Simulation summary

Crystal & Space group & Case & Functional & Remark & Result \\
\hline
NbIr$_{2}$BiS$_{8}$ & - & 2D sheet & DFT (PBE) & - & computed gap between filled and empty levels 0.154 eV \\
PtSnS$_{2}$Se$_{2}$ & P3m1, trigonal & Cl$_{\mathrm{S}}$ (site 2 of 2), 1 in 8 & BLYP & - & computed gap between filled and empty levels 0.000 eV \\
Ga$_{2}$In$_{2}$S$_{3}$Se & P3m1, trigonal & V$_{\mathrm{In}}^{×}$ (next to 1 Ga and 3 Se), 32-atom cell & r2SCAN+D3(BJ) & doubtful: the moment doesn't fit the electron count, so bands are partly filled on this k-mesh & computed gap between filled and empty levels 0.000 eV \\
HgCdTe$_{2}$ & P$\bar{4}$m2, tetragonal & Li$_{\mathrm{Cd}}$, 1 in 8 & PBEsol+D3(BJ) & - & computed gap between filled and empty levels 0.000 eV \\
Ga$_{2}$SbAs & Pmm2, orthorhombic & Ga$_{\mathrm{i}}^{×}$, 24-atom cell & DFT (r2SCAN) & - & computed gap between filled and empty levels 0.000 eV \\
Ge$_{2}$Si$_{3}$ & C2/m, monoclinic & V$_{\mathrm{Ge}}^{×}$ (next to 1 Ge and 3 Si), 30-atom cell & DFT (PBEsol) & - & computed gap between filled and empty levels 0.000 eV \\
ScYN$_{2}$ & C2/m, monoclinic & C$_{\mathrm{N}}$ (next to 3 Sc and 3 Y), 16.7% C & LAK & - & computed gap between filled and empty levels 0.000 eV \\
SiGe$_{7}$ & P3m1, trigonal & Al$_{\mathrm{Ge}}$ (site 5 of 7), 1 in 28 & DFT (PBEsol) & - & computed gap between filled and empty levels 0.000 eV \\
Ge$_{5}$Si & Imm2, orthorhombic & Si$_{\mathrm{Ge}}^{×}$ (next to 2 Ge and 2 Si), under -0.75% of biaxial strain in the (001) plane, 54-atom cell & GFN1-xTB (tight binding) & - & computed gap between filled and empty levels 0.000 eV \\
HgCdS$_{2}$ & P3m1, trigonal & Se$_{\mathrm{S}}$ (next to 1 Cd and 3 Hg), 1 in 18 & DFT (LDA) & - & computed gap between filled and empty levels 0.000 eV \\
manganese selenide (MnSe) & C2/m, monoclinic & Sb$_{\mathrm{Se}}$, under +2% of biaxial strain in the (11-20) plane, 1 in 18 & AM05 & - & computed gap between filled and empty levels 0.000 eV \\
Mo$_{2}$SSe$_{3}$ & P$\bar{6}$m2, hexagonal & P$_{\mathrm{S}}$, 1 in 6 & PBE+D3(BJ) & - & computed gap between filled and empty levels 0.000 eV \\
trigonal tellurium & P3$_{2}$21, trigonal & under +1% of biaxial strain in the (0001) plane & rev-vdW-DF2 & - & computed gap between filled and empty levels 0.086 eV \\
SnSiGe2 & P3m1 & As substituting for Ge (next to 4 Si), 1 in 16 & HSE03 & - & computed gap between filled and empty levels 0.000 eV \\
Ge$_{5}$SiN$_{8}$ & R$\bar{3}$m, rhombohedral & Bi$_{\mathrm{Ge}}$ (4-fold site), 1 in 10 & SCAN & - & computed gap between filled and empty levels 0.000 eV \\
PdPtTe$_{4}$ & P2$_{1}$/c, monoclinic & V$_{\mathrm{Pd}}^{×}$, 24-atom cell & optB88-vdW & - & computed gap between filled and empty levels 0.000 eV \\
In2AlN2P & Cm & neutral In vacancy (site 3 of 4), 36-atom cell & DFT (PBEsol) & - & computed gap between filled and empty levels 0.000 eV \\
Al3AsSb2 & P3m1 & neutral Al vacancy (site 3 of 6), 48-atom cell & DFT (r2SCAN) & doubtful: the moment doesn't fit the electron count, so bands are partly filled on this k-mesh & computed gap between filled and empty levels 0.000 eV \\
InGaPAs & P3m1 & neutral In vacancy (next to 4 As), 36-atom cell & DFT (PBE) & - & computed gap between filled and empty levels 0.000 eV \\
Zn$_{3}$MgO$_{4}$ & Pmm2, orthorhombic & N$_{\mathrm{O}}$ (next to 2 Mg and 2 Zn), 25% N & HSEsol & - & computed gap between filled and empty levels 0.000 eV \\
ZnAgCeAs$_{2}$ & P3m1, trigonal & V$_{\mathrm{Ce}}^{×}$, 30-atom cell & DFT (PBE) & - & computed gap between filled and empty levels 0.000 eV \\
Nb$_{6}$AsP$_{5}$ & Cm, monoclinic & - & DFT (r2SCAN) & - & computed gap between filled and empty levels 0.000 eV \\
Sn$_{7}$Si & P3m1, trigonal & - & rSCAN & - & computed gap between filled and empty levels 0.000 eV \\
Al$_{2}$Ru & I4/mmm, tetragonal & - & DFT (PBE) & - & computed gap between filled and empty levels 0.000 eV \\
BaTiO3 & Pmm2 & C substituting for O (site 1 of 3), under +1.5% of biaxial strain in the (100) plane, 16.7% C & DFT (PBEsol) & doubtful: the moment doesn't fit the electron count, so bands are partly filled on this k-mesh & computed gap between filled and empty levels 0.000 eV \\
GaInSSe & P3m1, trigonal & Sb$_{\mathrm{S}}$ (next to 3 Ga), 25% Sb & hybrid DFT (HSE06) & doubtful: a missing or small moment may come from starting with too little spin, or none & computed gap between filled and empty levels 0.000 eV; net spin moment of the cell 0.000 μB; largest spin moment on one atom 0.000 μB \\
GeSi$_{5}$ & Imm2, orthorhombic & V$_{\mathrm{Ge}}^{×}$, 30-atom cell & DFT (r2SCAN) & - & computed gap between filled and empty levels 0.000 eV \\
SnSiO$_{4}$ & P2, monoclinic & N$_{\mathrm{O}}$ (site 5 of 6), 4.17% N & PBE0 & - & computed gap between filled and empty levels 3.513 eV; net spin moment of the cell 1 μB; largest spin moment on one atom 0.600 μB \\
Mo$_{3}$NaSe$_{3}$ & P6$_{3}$/m, hexagonal & - & mBJ & - & computed gap between filled and empty levels 0.000 eV \\
Al$_{2}$GaN$_{3}$ & P3m1, trigonal & V$_{\mathrm{N}}^{×}$ (next to 4 Al), 24-atom cell & hybrid DFT (HSE06) & - & computed gap between filled and empty levels 0.000 eV \\
B$_{4}$AlSb$_{5}$ & Cm, monoclinic & V$_{\mathrm{Sb}}^{×}$ (next to 3 B), 30-atom cell & DFT (PBE) & - & computed gap between filled and empty levels 0.000 eV \\
WMoS2Te2 & P3m1 & Sb substituting for W, 1 in 4 & DFT (LDA) & - & computed gap between filled and empty levels 0.000 eV \\